When CsFe2P2 (I4/mmm) is calculated with PBE, the magnetization M is 0.00 μB per atom. When UBi (Pm3̄m) is calculated with r2SCAN+rVV10, the magnetization M is 1.53 μB per atom. We ran r²SCAN on CaPtH₄ (I4/mcm) and found that its magnetization M is 0.00 μB per atom. We ran r2SCAN+rVV10 on KPaO3 (Pm-3m) and found that its magnetization M is 0.00 μB per atom. We ran r²SCAN on CaPaRu₂ (Fm3̄m) and found that its magnetization M is 0.00 μB per atom. We ran PBE on La₃ThN₄ (R3̄m) and found that its magnetization M is 0.00 μB per atom. When Ba₃(AsO₄)₂ (R3̄m) is calculated with r²SCAN, the magnetization M is 0.00 μB per atom. We ran r²SCAN on CaSi₂B₂O₈ (Pnma) and found that its magnetization M is 0.00 μB per atom. When BaCa₂(O₂)₃ (C2/c) is calculated with r2SCAN+rVV10, the magnetization M is 0.00 μB per atom. We ran r²SCAN on TaON (Pnma) and found that its magnetization M is 0.00 μB per atom. We ran r2SCAN+rVV10 on ZrRhGe (Pnma) and found that its magnetization M is 0.00 μB per atom. We ran r²SCAN on Sc₂Co₃Si₅ (P4/mnc) (remark: the magnetic order is undecided) and found that its magnetization M is 0.00 μB per atom.